Compound	Symmetry	Functional	Result
Ba2SrPt2	P4/mbm	DFT (r2SCAN)	interband ε2 (0.5 eV) 29; interband ε2 (0.75 eV) 22; interband ε2 (1 eV) 20; interband ε2 (1.25 eV) 14; interband ε2 (1.5 eV) 13; interband ε2 (2 eV) 9.0
Sc₂ZnN	Cmcm, #63	DFT (r2SCAN)	interband ε2 (0.5 eV) 33; interband ε2 (0.75 eV) 33; interband ε2 (1 eV) 22; interband ε2 (1.25 eV) 21; interband ε2 (1.5 eV) 16; interband ε2 (2 eV) 11
TiVFe₄	F-43m, #216	DFT (r2SCAN)	interband ε2 (3 eV) 16; interband ε2 (5 eV) 7.7
PtAuIn2	P-3m1	DFT (r2SCAN)	interband ε2 (3 eV) 10; interband ε2 (5 eV) 5.4
LaNi₄Al	P-6m2, #187	DFT (r2SCAN)	interband ε2 (3 eV) 12; interband ε2 (5 eV) 7.1
Rh4PdZn5	P4/mmm	DFT (r2SCAN)	interband ε2 (0.5 eV) 48; interband ε2 (0.75 eV) 25; interband ε2 (1 eV) 15; interband ε2 (1.25 eV) 13; interband ε2 (1.5 eV) 13; interband ε2 (2 eV) 14
Ta8Mn	I4/mmm	DFT (r2SCAN)	interband ε2 (0.5 eV) 99; interband ε2 (0.75 eV) 47; interband ε2 (1 eV) 34; interband ε2 (1.25 eV) 24; interband ε2 (1.5 eV) 19; interband ε2 (2 eV) 14
Pd₂PtAl₃	P4/mmm, #123	DFT (r2SCAN)	interband ε2 (3 eV) 9.7; interband ε2 (5 eV) 5.5
La₂Pt₂Si	Immm, #71	DFT (r2SCAN)	interband ε2 (0.5 eV) 53; interband ε2 (0.75 eV) 33; interband ε2 (1 eV) 25; interband ε2 (1.25 eV) 28; interband ε2 (1.5 eV) 25; interband ε2 (2 eV) 20
Sr₃CrN₃	P6₃/m, #176	DFT (r2SCAN)	interband ε2 (0.5 eV) 2.6; interband ε2 (0.75 eV) 5.9; interband ε2 (1 eV) 4.2; interband ε2 (1.25 eV) 2.8; interband ε2 (1.5 eV) 2.0; interband ε2 (2 eV) 3.5
SrPdAg	Cmcm, #63	DFT (r2SCAN)	interband ε2 (3 eV) 6.9; interband ε2 (5 eV) 3.7
Cr₂Fe₃Ge₂	R3m, #160	DFT (r2SCAN)	interband ε2 (0.5 eV) 68; interband ε2 (0.75 eV) 53; interband ε2 (1 eV) 35; interband ε2 (1.25 eV) 33; interband ε2 (1.5 eV) 28; interband ε2 (2 eV) 25
Rh₂Pt₄Sb	C2/m, #12	DFT (r2SCAN)	interband ε2 (3 eV) 12; interband ε2 (5 eV) 6.8
La₃YAs₄	Cmmm, #65	r2SCAN+rVV10	interband ε2 (0.5 eV) 6.1; interband ε2 (0.75 eV) 9.8; interband ε2 (1 eV) 9.6; interband ε2 (1.25 eV) 9.0; interband ε2 (1.5 eV) 9.0; interband ε2 (2 eV) 8.7
TiPdAu₄	C2/m, #12	DFT (r2SCAN)	interband ε2 (0.5 eV) 51; interband ε2 (0.75 eV) 52; interband ε2 (1 eV) 46; interband ε2 (1.25 eV) 36; interband ε2 (1.5 eV) 28; interband ε2 (2 eV) 27
Ag₁₅ZnIn₄	P4/mmm, #123	DFT (r2SCAN)	interband ε2 (0.5 eV) 42; interband ε2 (0.75 eV) 40; interband ε2 (1 eV) 17; interband ε2 (1.25 eV) 14; interband ε2 (1.5 eV) 14; interband ε2 (2 eV) 6.9
Y2Ti2Ge2C	I4/mmm	DFT (r2SCAN)	interband ε2 (0.5 eV) 23; interband ε2 (0.75 eV) 19; interband ε2 (1 eV) 20; interband ε2 (1.25 eV) 23; interband ε2 (1.5 eV) 21; interband ε2 (2 eV) 20
Ni₃Al₁₅Ge₄	Im-3m, #229	DFT (r2SCAN)	interband ε2 (3 eV) 27; interband ε2 (5 eV) 6.5
Fe₂CoZn	P4/mmm, #123	DFT (r2SCAN)	interband ε2 (3 eV) 13; interband ε2 (5 eV) 5.1
FeNiRh₂	P4/mmm, #123	DFT (r2SCAN)	interband ε2 (3 eV) 16; interband ε2 (5 eV) 5.9
MnFe₄SiB₂	I4/mcm, #140	DFT (r2SCAN)	interband ε2 (0.5 eV) 61; interband ε2 (0.75 eV) 45; interband ε2 (1 eV) 37; interband ε2 (1.25 eV) 29; interband ε2 (1.5 eV) 25; interband ε2 (2 eV) 21
RhSbTe₄	P2/m, #10	r2SCAN+rVV10	interband ε2 (3 eV) 12; interband ε2 (5 eV) 4.9
MgAgIn	I4mm, #107	DFT (r2SCAN)	interband ε2 (3 eV) 9.6; interband ε2 (5 eV) 1.5
SrIrPtGe2	P4/nmm	DFT (r2SCAN)	interband ε2 (0.5 eV) 31; interband ε2 (0.75 eV) 46; interband ε2 (1 eV) 31; interband ε2 (1.25 eV) 24; interband ε2 (1.5 eV) 30; interband ε2 (2 eV) 16